Calculations on the (110) InRh5Ta4 surface [P4/mmm, no. 123] (8.1 Å film) with r²SCAN yield a mean distance to the nearest neighbour of 2.663 Å, a distance between the film's outermost nuclei of 7.079 Å and a shortest distance between two atoms of 2.585 Å.

With GGA-PBEsol, we obtain for the (100) Ni2Co7Ir surface [C2/m, no. 12] (6.2 Å film) a mean distance to the nearest neighbour of 2.394 Å, a distance between the film's outermost nuclei of 4.874 Å and a shortest distance between two atoms of 2.370 Å.

Calculations on the (110) Al4Cr surface [I4/m, no. 87] (9.1 Å film) with GGA-PBEsol yield a mean distance to the nearest neighbour of 2.612 Å, a distance between the film's outermost nuclei of 7.945 Å and a shortest distance between two atoms of 2.593 Å.

With r²SCAN, we obtain for the (11-20) surface of TaNbW4 [P-3m1] (9.0 Å film) a mean distance to the nearest neighbour of 2.689 Å, a distance between the film's outermost nuclei of 6.903 Å and a shortest distance between two atoms of 2.660 Å.

With GGA-PBEsol, we obtain for a (010) film of Co6TaTi5 (about 12 Å thick ({110} on the underlying cubic axes), with Ni for the outermost Co) a mean distance to the nearest neighbour of 2.462 Å, a height between the outermost atoms of 10.71 Å and a distance from a replaced site to the nearest atom of the rest of the film of 2.461 Å.

Calculations on the (10-10) RhKSe2 surface [P-3m1, no. 164] (13.2 Å film) with HSE yield a mean distance to the nearest neighbour of 2.630 Å, a distance between the film's outermost nuclei of 11.47 Å and a shortest distance between two atoms of 2.360 Å.

With GGA-PBEsol, we obtain for a (010) film of Ba2Ag2Sn (about 13 Å thick (on the ordered crystal's own axes), with Cu for the outermost Ag) a mean distance to the nearest neighbour of 2.951 Å, a height between the outermost atoms of 11.21 Å and a distance from a replaced site to the nearest atom of the rest of the film of 2.605 Å.

With r²SCAN, we obtain for the (100) Ni3PtFe3Mn surface [Imm2, no. 44] (8.9 Å film) a mean distance to the nearest neighbour of 2.470 Å, a distance between the film's outermost nuclei of 7.952 Å and a shortest distance between two atoms of 2.377 Å.

With HSE, we obtain for a (0001) slab of cadmium oxide (CdO) [P6_3/m, no. 176] (5.6 Å film) a mean distance to the nearest neighbour of 2.086 Å, a distance between the film's outermost nuclei of 3.705 Å and a shortest distance between two atoms of 2.072 Å.

With r²SCAN, we obtain for the (10-10) Al3MnZr3Si2 surface [P-62m, no. 189] (22.7 Å film) a mean distance to the nearest neighbour of 2.571 Å, a distance between the film's outermost nuclei of 21.39 Å and a shortest distance between two atoms of 2.495 Å.

With r²SCAN, we obtain for the (11-20) Al3PtRu4Ti2 surface [R3m, no. 160] (6.4 Å film) a mean distance to the nearest neighbour of 2.549 Å, a distance between the film's outermost nuclei of 4.533 Å and a shortest distance between two atoms of 2.484 Å.

Calculations on the (110) FeB-type zirconium monogermanide surface (5.1 Å film) with r²SCAN yield a mean distance to the nearest neighbour of 2.658 Å, a distance between the film's outermost nuclei of 3.716 Å and a shortest distance between two atoms of 2.543 Å.

Calculations on a (11-20) slab of magnesium oxide (MgO) [P6_3mc, no. 186] (4.9 Å film) with HSE yield a mean distance to the nearest neighbour of 1.909 Å, a distance between the film's outermost nuclei of 3.177 Å and a shortest distance between two atoms of 1.882 Å.

Calculations on the (110) WCaRa2O6 surface [Fm-3m, no. 225] (12.0 Å film) with r²SCAN yield a mean distance to the nearest neighbour of 2.146 Å, a distance between the film's outermost nuclei of 11.43 Å and a shortest distance between two atoms of 1.814 Å.

With r²SCAN, we obtain for the (110) AlRu2Nb surface [P4/mmm, no. 123] (8.7 Å film) a mean distance to the nearest neighbour of 2.592 Å, a distance between the film's outermost nuclei of 6.736 Å and a shortest distance between two atoms of 2.531 Å.

Calculations on the (001) Ni4Pd surface [C2/m, no. 12] (15.9 Å film) with GGA-PBEsol yield a mean distance to the nearest neighbour of 2.432 Å, a distance between the film's outermost nuclei of 14.77 Å and a shortest distance between two atoms of 2.409 Å.

With GGA-PBEsol, we obtain for a (110) film of HfAgCuIn (about 14 Å thick, with Au for the outermost Ag) a mean distance to the nearest neighbour of 2.706 Å, a height between the outermost atoms of 12.67 Å and a distance from a replaced site to the nearest atom of the rest of the film of 2.673 Å.

Calculations on the (10-11) Co6LiGe6 surface [P6/mmm, no. 191] (7.5 Å film) with GGA-PBEsol yield a mean distance to the nearest neighbour of 2.364 Å, a distance between the film's outermost nuclei of 6.335 Å and a shortest distance between two atoms of 2.261 Å.

Calculations on a (001) film of VPd (about 12 Å thick, with Co for the outermost Pd) with GGA-PBEsol yield a mean distance to the nearest neighbour of 2.457 Å, a height between the outermost atoms of 9.515 Å and a distance from a replaced site to the nearest atom of the rest of the film of 2.381 Å.

With r²SCAN, we obtain for the (10-10) AlCu2IrSc4 surface [R-3m, no. 166] (4.0 Å film) a mean distance to the nearest neighbour of 2.583 Å, a distance between the film's outermost nuclei of 3.071 Å and a shortest distance between two atoms of 2.478 Å.

Calculations on the (100) Fe3N2 surface [Pnma, no. 62] (8.5 Å film) with GGA-PBEsol (remark: doubtful) yield a mean distance to the nearest neighbour of 1.893 Å, a distance between the film's outermost nuclei of 7.772 Å and a shortest distance between two atoms of 1.810 Å.

Calculations on the (100) NiPdLaSb2 surface [P4/nmm, no. 129] (9.1 Å film) with r²SCAN yield a mean distance to the nearest neighbour of 2.660 Å, a distance between the film's outermost nuclei of 7.379 Å and a shortest distance between two atoms of 2.460 Å.

Calculations on the (001) surface of VAu8 [I4/mmm] (6.0 Å film) with r²SCAN (remark: not the ground state) yield a mean distance to the nearest neighbour of 2.834 Å, a distance between the film's outermost nuclei of 3.981 Å and a shortest distance between two atoms of 2.765 Å.

Calculations on the (010) Zn2Cu4Y3 surface [C2/m, no. 12] (6.4 Å film) with r²SCAN yield a mean distance to the nearest neighbour of 2.595 Å, a distance between the film's outermost nuclei of 4.428 Å and a shortest distance between two atoms of 2.442 Å.